α-cristobalite SiO₂(101) slab bearing 4.9 single silanols (≡Si-OH) per square nanometer of surface, band of the symmetric C-H stretch of CH3 bonded to Al (2 modes per cell) at the reacting site after the step O-SiMe3* + AlMe3 → O-AlMe2* + SiMe4 (earlier: SiMe3(NMe2) binds at O-H and loses NMe2 as HNMe2), 1.6 nm² cell; r2SCAN+rVV10 (remark: such values missed their lab check in r2SCAN+rVV10; the product may have lower forms); intensity-weighted band center in the harmonic approximation: 2979 1/cm; anharmonicity-corrected wavenumber (Morse model): 2851 1/cm; harmonic freq. (deuterated, H → D): 2143 1/cm